| Compound | Symmetry | Case | Theory | Remark | Formation energy [eV] |
|---|---|---|---|---|---|
| Sc4RhPt2Pd | R-3m | neutral Pt antisite on the Pd site, 32-atom host supercell, chemical potentials taken from the elemental phases | HSE | doubtful: it includes the strain energy of another functional's geometry | -0.49 |
| Hf3Zr3Ti2N8 | Cm | neutral N monovacancy (next to 2 Hf, 2 Ti and 2 Zr), 48-atom host supercell, chemical potentials taken from the elemental phases | OFR2 | doubtful: it includes the strain energy of another functional's geometry | 3.55 |
| Cs2TcBr4I2 | I4/mmm | neutral Tc monovacancy, 36-atom host supercell, chemical potentials taken from the elemental phases | r2SCAN+SOC | doubtful: it includes the strain energy of another functional's geometry | 2.90 |
| Ca2ZnGa3Al4 | P-4m2 | neutral Ga vacancy (4-fold site), 30-atom cell, from the pure elements | vdW-DF2 | doubtful: it includes the strain energy of another functional's geometry | 0.04 |
| LiLaGe2 | Pnma | neutral Ge vacancy (4-fold site), 32-atom cell, from the pure elements | r2SCAN+rVV10+SOC | doubtful: it includes the strain energy of another functional's geometry | 1.87 |
| Zr5Cu3 | P4/mmm | neutral Zr monovacancy (site 3 of 3), in the copper-rich limit, using a cell of 32 atoms | GGA-PBEsol | - | 2.68 |
| Sc3In2GaN6 | Amm2 | neutral Sc monovacancy (site 3 of 3), 24-atom host supercell, chemical potentials taken from the elemental phases | WC | doubtful: it includes the strain energy of another functional's geometry | 9.52 |
| Co4NiSi5 | P4/m | neutral Si-on-Co antisite, 30-atom cell, from the pure elements | r²SCAN | doubtful: the run may have ended in a false, metastable or unconverged electronic or spin state | 3.35 |
| LiZn2GaO4 | I-42m | neutral Li antisite on the Zn site, 32-atom host supercell, chemical potentials taken from the elemental phases | HSE | doubtful: it includes the strain energy of another functional's geometry | 1.94 |
| AgCu2I4 | P-42m | neutral Cu monovacancy, 28-atom host supercell, chemical potentials taken from the elemental phases | MACE-MPA-0 (machine-learned potential) | - | 0.79 |
| WRuGe2 | Fm-3m | neutral W antisite on the Ge site, 32-atom host supercell, chemical potentials taken from the elemental phases | HSE | doubtful: it includes the strain energy of another functional's geometry | -0.56 |
| SrPbTeO6 | P312 | neutral Pb self-interstitial, 27-atom host supercell, chemical potentials taken from the elemental phases | AM05 | doubtful: it includes the strain energy of another functional's geometry | 0.74 |
| Sc4ZrCu | P4/mmm | neutral O interstitial, 24-atom host supercell, chemical potentials taken from the elemental phases | GGA-PBEsol | - | -6.18 |
| SnSi5 | Cmc21 | neutral Li interstitial, in the tin-rich limit, using a cell of 36 atoms | LDA | doubtful: it includes the strain energy of another functional's geometry | -0.38 |
| GaAl2P3 | P3m1 | neutral P monovacancy (next to 3 Al and 1 Ga), 24-atom host supercell, chemical potentials taken from the elemental phases | SevenNet-0+D3(BJ) (machine-learned potential) | - | 3.41 |
| Ba4PtPd2 | I-42d | neutral Pd antisite on the Pt site, 28-atom host supercell, chemical potentials taken from the elemental phases | MACE-MPA-0 (machine-learned potential) | - | 0.49 |